We ran r2SCAN on the (0001) surface of Na3Ti3Mo4Si4N16 [P-3m1] and found that its surface energy is 0.04 J/m^2. When LiV₄C₄ [I4/mmm, tetragonal] is calculated with r2SCAN, the formation energy from the elements is -0.49 eV atom⁻¹. When MgBe₂(PO₄)₂ [P2₁/c, monoclinic] is calculated with r2SCAN, the magnetic moment per atom is 0.00 μB/atom. When NiRhBi₄(001) [P2₁/c, monoclinic] (treated as non-magnetic) is calculated with r²SCAN+rVV10, the work function φ is 4.44 eV.